We ran optB88-vdW on an InGa2As3(11-20) slab (P3m1, trigonal) (4.1 Å thick film) and found that its EA is 3.6 eV.
We ran PBE on an AgCuCl2(11-20) slab (P3m1, trigonal) (3.9 Å thick film) and found that its average nearest-neighbour interatomic distance is 2.279 Å, its slab thickness d between the centres of the outermost atoms is 2.652 Å and its minimum interatomic distance is 2.204 Å.